Sn_V in calcium orthovanadate (Ca₃V₂O₈) (space group C2/m) (1-in-8 replacement) was studied in GGA-PBEsol (remark: doubtful: two programs disagree under PBEsol), where its ΔE_sub equals 6.88 eV.

ordered Hf₀.₅Ti₀.₅NbO₄ (space group Pmm2) was studied in PBEsol+DMFT, where its largest persistent d-electron local moment in the paramagnet equals 0.164 μ_B and its largest instantaneous d-electron local moment equals 1.449 μ_B.

Within GGA-PBEsol, Zr_Ca (4-fold site) in Pd₂Ca₅ (space group P-1) (1-in-20 replacement) is found to have a density of states N(E) averaged over approximately EF ± 0.4 eV of 0.704 states/eV per atom.

Within HSE06, a (11-20) film of LaAg2Zn (about 11 Å thick (on the ordered crystal's own axes), with Li for the outermost Ag) is found to have a density of states N(E) averaged over approximately EF ± 0.2 eV of 0.764 states/eV per atom.